First-principles data

the formation of TiBr3 and GeH3Br from TiBr4 and GeH3 via gas-phase abstraction was studied in ωB97X-D3(BJ), where its Ti Hirshfeld charge (first product) equals 0.40 e, its d(Ge–Br) of the new bond in the second product equals 2.30 Å, its Ge–Br Mayer bond order in the second product (new bond) equals 1.01 and its Hirshfeld (stockholder) charge on the second product's Ge atom equals 0.30 e.